Simulation summary

the surface reaction CH2C(C)C(CH3)CO_ads → CHC(C)C(CH3)CO_ads + H_ads on single-crystal Ru(10-15) was studied in harmonic transition-state theory on RPBE//rev-vdW-DF2 (remark: the barrier may be far too high, as the path may not begin at the reactant's lowest pose), where its decadic logarithm of the forward rate coefficient in s⁻¹ at 200 °C equals 8.1, its decadic logarithm of the forward rate coefficient in s⁻¹ at 300 °C equals 9.2, its decadic logarithm of the forward rate coefficient in s⁻¹ at 400 °C equals 10.0 and its base-10 logarithm of the per-site reverse rate constant in s⁻¹ at 300 °C and unit coverages equals 6.3.
the reaction cyclo[C(CH2CH3)CH2CH2CH2CHCH]* → cyclo[C(CH2CH3)CH2CH2CHCHCH]* + H* on Mo(111) was studied in harmonic transition-state theory on rev-vdW-DF2 (remark: this method missed its lab check on barriers), where its decadic logarithm of the forward rate coefficient in s⁻¹ at 200 °C equals 11.6, its decadic logarithm of the forward rate coefficient in s⁻¹ at 300 °C equals 11.8, its decadic logarithm of the forward rate coefficient in s⁻¹ at 400 °C equals 12.0 and its base-10 logarithm of the per-site reverse rate constant in s⁻¹ at 300 °C and unit coverages equals 6.3.